First-principles data

RbK2OCl [P4/mbm, tetragonal] / DSH / calculated band gap: 4.37 eV
Lu<sub>2</sub>Ge<sub>2</sub>O<sub>7</sub> [No. 12] / r²SCAN / static dielectric constant: 13.5
Cu<sub>2</sub>ZnHfSe<sub>4</sub> [No. 82] / PBE0-1/3 / calculated band gap: 3.50 eV
RbNa<sub>2</sub>Sc<sub>3</sub>S<sub>6</sub> [No. 8], keeping the RbNa<sub>2</sub>Sc<sub>3</sub>Se<sub>6</sub> lattice / HSE12 (remark: doubtful: a control may not isolate what it is meant to, or may not be quite as described) / lowest optical phonon at the zone centre (negative if imaginary): 72.52 cm⁻¹
rock-salt GaN [Fm-3m], +4.5% biaxial strain in the (110) plane, other dimensions held / PBEsol / energy relative to the unstrained cell: 61.12 meV/atom / mean in-plane stress, positive in tension: 20.75 GPa
Na<sub>2</sub>Sn<sub>2</sub>O<sub>5</sub> [No. 12] / HSE06 / calculated band gap: 2.78 eV
CsCl-type MnPd, shear strain of +1.8% between the [110] and [001] directions / MACE-MPA-0 (machine-learned potential) (remark: not the ground state) / lowest optical phonon at the zone centre (negative if imaginary): 175.7 cm⁻¹
Sc<sub>4</sub>NSe<sub>3</sub> [No. 65] / TM / formation energy: -1.68 eV per atom
Al<sub>6</sub>PAs<sub>2</sub>Sb<sub>3</sub> [No. 156] / r²SCAN+D4 / hole mass (harmonic mean over directions): 0.281 m_e
CdCu<sub>2</sub>SnTe<sub>3</sub>Se [No. 8] / vdW-DF3-opt1 / volume: 28.4 Å³ per atom
Sc<sub>3</sub>BiSeTe<sub>5</sub> [No. 8], biaxial ε<sub>∥</sub> = +1%, (100) plane / vdW-DF2 / energy relative to the unstrained cell: 1.370 meV/atom / mean in-plane stress, positive in tension: 0.685 GPa
NbSnSe<sub>2</sub> [No. 187] / HSE06 / volume: 23.3 Å³ per atom
Al<sub>2</sub>PSb [No. 12] / PBEsol / mean distance from the Al site to its 3 nearest neighbours: 2.527 Å
MgCd<sub>2</sub>Be<sub>2</sub>Te<sub>5</sub> [No. 119], shear strain of +2.25% between the [001] and [110] directions / PBEsol (remark: without LO-TO splitting) / highest zone-center phonon frequency: 460 cm⁻¹
LaAuSi [No. 194] / MACE-MPA-0 (machine-learned potential) / lowest optical phonon at the zone centre (negative if imaginary): 34.57 cm⁻¹
WRh<sub>4</sub> [No. 139] / PBEsol / density of states within about 0.2 eV of the Fermi level: 1.037 states/eV per atom
NbTiMo<sub>4</sub> [No. 35] / HSE06 / formation energy: -0.04 eV per atom
NaLi2GaI4 [I4/mmm] / PBEsol / mean electron effective mass: 0.25 electron masses
TaNbVW [No. 216] / PBEsol / lowest optical phonon at the zone centre (negative if imaginary): 146.9 cm⁻¹ / electron-phonon coupling constant λ: 0.685 / electrons' mean free path at 300 K: 4.500 nm
La<sub>4</sub>Al<sub>3</sub>GaO<sub>12</sub> [No. 2] / SevenNet-0 (machine-learned potential) (remark: doubtful: the cell is unstable against strain in DFT) / shear modulus (Hill average): 84.21 GPa / Young's modulus (Hill average): 215.7 GPa / Poisson's ratio (Hill average): 0.281 / longitudinal speed of sound in a polycrystal: 6.499 km/s / transverse speed of sound in a polycrystal: 3.588 km/s / elastic Debye temperature: 528.9 K
MgHfZrIn3 [I4/mmm] / PBEsol / volume: 21.4 Å³ per atom
SiGe<sub>9</sub> [No. 119], +0.8% strain applied along the [110] axis / r²SCAN / calculated band gap: 0.52 eV
LaRuRh [Imma] / HSE06 / volume: 18.7 Å³ per atom
W<sub>2</sub>GeC [No. 194] / HSE06 / volume: 13.2 Å³ per atom